Al5As4P (space group C2) / r2SCAN+rVV10 / magnetic moment per atom: 0.00 μB/atom
TbSn3Bi5 (space group P4/nmm) / r2SCAN+rVV10 (remark: 4f moments left out) / magnetic moment per atom: 0.00 μB/atom
nevskite (BiSe) (space group P-3m1) / r2SCAN+rVV10 / ρ_calc: 7.96 g/cm^3 / formation energy with respect to competing phases: 5 meV/atom / cohesive energy of the solid: 2.98 eV/atom / density of states at the Fermi level: 0.06 per eV per atom [experimental value: density 8.4 g/cm³ (hexagonal)]
Ba2Sb2Te5 (space group Pbam) / r2SCAN / ρ_calc: 5.82 g/cm^3 / formation energy with respect to competing phases: 31 meV/atom / cohesive energy of the solid: 3.26 eV/atom / density of states at the Fermi level: 0.10 per eV per atom
Ni3AuS4 (space group R-3m), u: 9.5, double counting: fixed, bands: pbesol, kelvin: 600 / PBEsol+DMFT at 600 K with U = 9.5 eV and a fixed double counting, paramagnetic / Eg (DMFT, paramagnetic): 0.0 eV / DFT+DMFT mass enhancement factor: 1.57 / DMFT Sommerfeld coefficient Cel/T per formula unit: 22.1 mJ/(mol K²) / largest long-time local moment (z component, paramagnetic DMFT): 0.32 μB / maximum DMFT instantaneous local moment √⟨m_z²⟩: 1.14 μB
Ti2MoCo4Al (space group P4/mmm) / r2SCAN / maximum local moment m_max: 1.39 μB / volume magnetization μ0M: 0.56 T / absolute spin polarisation at the Fermi level: 89 % / energy advantage of parallel spin alignment over the best alternative arrangement: 47 meV per magnetic atom
VCo3Be2 (space group Cmcm) / r2SCAN / ρ_calc: 7.12 g/cm^3 / formation energy with respect to competing phases: 34 meV/atom / cohesive energy of the solid: 4.63 eV/atom / density of states at the Fermi level: 0.11 per eV per atom
Sr2Ni2CoFeN4 (space group P-1) / r2SCAN / formation energy: -0.37 eV/atom
Ni2Pd3Au (space group Amm2) / r2SCAN / ρ_calc: 12.51 g/cm^3 / formation energy with respect to competing phases: 38 meV/atom / cohesive energy of the solid: 4.18 eV/atom / density of states at the Fermi level: 0.85 per eV per atom
NbRhGe (space group Pnma) / r2SCAN / compression modulus: 221 GPa
CuIn2Si2N5 (space group Pnma) / r2SCAN / calculated E_gap: 1.47 eV
Th2IrH3O2 (space group I4mm) / r2SCAN+rVV10 / average volume per atom: 12.3 Å3/atom